Simulation summary

* R-3m RbLaO2(10-14) on I-42d CuAlS2(110): r2SCAN+rVV10 W_sep 0.969 J/m², shortest interatomic distance across the interface 1.72 Å, interface dipole (ID) -2.86 eV
* Li (110) deposited on IrGe₄ (101̄0): r2SCAN+rVV10 W_sep 2.20 J/m², shortest interatomic distance across the interface 2.42 Å, contact potential difference Φ(Li) − Φ(IrGe₄) -1.39 eV
* Zr₃GeO₈ (001)/Sb₂TeSe₂ (0001): r2SCAN+rVV10 with HSE06 band edges band offset VBM(Zr₃GeO₈) − VBM(Sb₂TeSe₂) -3.53 eV, band offset CBM(Zr₃GeO₈) − CBM(Sb₂TeSe₂) 1.68 eV
* Tb/CdSe (101̄0) Schottky contact: r²SCAN interfacial energy γ -3.11 J/m²
* AgBr (110) deposited on BaSnO₃ (110), lattice match 3: r2SCAN+rVV10 W_sep 1.21 J/m², shortest interatomic distance across the interface 2.14 Å, interface dipole (ID) 0.250 eV
* Ta (110)/AgScO₂ (112̄0) interface, lattice match 4: r2SCAN+rVV10 with HSE06 band edges (remark: this method failed a lab check: a barrier's change between two metals on one substrate) Schottky barrier to the conduction band 0.960 eV, Schottky barrier to the valence band 2.56 eV
* HoAs (100)/AlInP₂ (001) [zincblende (100)] interface: r2SCAN+rVV10 with HSE06 band edges (remark: this method failed a lab check: a barrier's change between two metals on one substrate; 4f levels left out) Schottky barrier to the conduction band 1.52 eV, Schottky barrier to the valence band 0.664 eV
* Sr₀.₅Pb₀.₅HfO₃/SrHfO₃ heterostructure, pseudomorphic on Sr₀.₅Pb₀.₅HfO₃(001): a dielectric-dependent hybrid + SOC band offset VBM(Sr₀.₅Pb₀.₅HfO₃) − VBM(SrHfO₃) 1.21 eV, theoretical Eg(Sr₀.₅Pb₀.₅HfO₃) 4.27 eV, theoretical Eg(SrHfO₃) 6.44 eV